Simulation summary

At the PBEsol-1/2 on Ag 4d and O 2p level, delafossite silver gallium oxide (R-3m) (shells: Ag 4d O 2p) shows an excess of the least direct gap over the band gap in PBEsol-1/2 on Ag 4d and O 2p of 1.18 eV.
At the r2SCAN meta-GGA level, TiW3Si8 (P4/mmm) shows a net magnetic moment of 0.00 μB per atom.